Simulation summary

At the r2SCAN+rVV10 on rescaled r2SCAN geometries level, migration of the I interstitial in HfN in Fm3̄m, #225 (at the energy minimum I displaces one N atom and sits on its lattice site) (remark: not checked against measurements; the lowest interstitial has a host atom off its site, which may take a high barrier to reach; the small cell strains the interstitial, raising its energy; the small cell strains the saddle, raising its energy; a lower path may have been missed; reaching this path from the most stable site may cost more) shows a migration barrier for diffusion in three dimensions (without zero-point energy) of 3.59 eV and a migration barrier for diffusion in three dimensions (with zero-point energy from r2SCAN) of 3.57 eV.
According to RPBE on rescaled r2SCAN geometries, migration of the F interstitial in Re in P6₃/mmc, #194 (remark: not checked against measurements; reaching this path from the most stable site may cost more) has a migration barrier for diffusion in three dimensions (without zero-point energy) of 1.40 eV and a migration barrier for diffusion in three dimensions (with zero-point energy from r2SCAN) of 1.36 eV.
At the r2SCAN+rVV10 on rescaled r2SCAN geometries level, migration of the He interstitial in ScAl in Pm3̄m, #221 (remark: not checked against measurements) shows a migration barrier for diffusion in three dimensions (without zero-point energy) of 0.42 eV and a migration barrier for diffusion in three dimensions (with zero-point energy from r2SCAN) of 0.40 eV.
At the r²SCAN level, migration of the N interstitial in Ni₂Al₃ in P3̄m1, #164 (remark: not checked against measurements; the lowest interstitial has a host atom off its site, which may take a high barrier to reach; in the undisturbed crystal it would dissolve less, bind to vacancies more strongly and perhaps move faster; one hop wasn't confirmed by a DFT saddle, so a barrier may be higher; reaching this path from the most stable site may cost more) shows a migration barrier for diffusion in three dimensions (without zero-point energy) of 2.05 eV and a migration barrier for diffusion in three dimensions (with zero-point energy) of 2.04 eV.
According to RPBE on rescaled r2SCAN geometries, N migration by the interstitial mechanism in Ti2AlC in P63/mmc (remark: not checked against measurements; reaching this path from the most stable site may cost more) has a migration barrier for diffusion in three dimensions (without zero-point energy) of 3.32 eV and a migration barrier for diffusion in three dimensions (with zero-point energy from r2SCAN) of 3.29 eV.
According to RPBE on rescaled r2SCAN geometries, He migration by the interstitial mechanism in RhAl in Pm-3m (remark: not checked against measurements) has a migration barrier for diffusion in three dimensions (without zero-point energy) of 0.41 eV and a migration barrier for diffusion in three dimensions (with zero-point energy from r2SCAN) of 0.35 eV.
At the PBEsol on rescaled r2SCAN geometries level, migration of the I interstitial in NiAl in Pm3̄m, #221 (at the energy minimum I displaces one Al atom and sits on its lattice site) (remark: not checked against measurements; the lowest interstitial has a host atom off its site, which may take a high barrier to reach; the small cell strains the interstitial, raising its energy; the small cell strains the saddle, raising its energy; reaching this path from the most stable site may cost more) shows a migration barrier for diffusion in three dimensions (without zero-point energy) of 0.63 eV and a migration barrier for diffusion in three dimensions (with zero-point energy from r2SCAN) of 0.62 eV.